First-principles data

A 2D form of monoclinic TiMoSe4 (space group Cm) (thickness of 4 layers) was studied in vdW-DF3-opt2, where its N(E) within ~0.2 eV of EF equals 0.607 states/eV per atom.